{"formula": "rhombohedral Sn3Te2Se", "sg": "No. 155", "xc": "optB88-vdW", "remark": "without LO-TO splitting", "highest-frequency Γ mode without LO–TO splitting [cm^-1]": 95}